{"compound": "Mg2B6O11", "space_group": "C2, monoclinic", "method": "r2SCAN0", "magnetic moment [μB per atom]": 0.00}
{"compound": "Y2ScIn3", "space_group": "P-3m1, trigonal", "method": "DFT (PBE)", "shear modulus [GPa]": 19.1}
{"compound": "LiFeF4", "space_group": "I41md, tetragonal", "method": "HSE06 hybrid DFT", "volume [Å³ per atom]": 10.9}
{"compound": "LiCaLaP2", "space_group": "Cmc21, orthorhombic", "method": "r2SCAN meta-GGA", "density [g/cm³]": 3.51, "cohesive energy [eV/atom]": 4.25}
{"compound": "BaFeGaO4", "space_group": "C2, monoclinic", "method": "r2SCAN+rVV10", "calculated band gap [eV]": 2.57}
{"compound": "Rb2LiGaF6", "space_group": "P-6m2, hexagonal", "method": "r2SCAN meta-GGA", "density [g/cm³]": 4.02, "cohesive energy [eV/atom]": 4.14}
{"compound": "AgVCl6", "space_group": "R-3, rhombohedral", "method": "G0W0 from r2SCAN", "calculated excess of the least direct gap over the band gap by G0W0, before the exciton [eV]": 0.02}
{"compound": "FeV2O6", "space_group": "C2/m, monoclinic", "method": "r2SCAN+U", "formation energy [eV per atom]": -2.19, "experiment": "FeV2O6 (phase not stated): formation enthalpy = -2.187 eV/atom (298 K)"}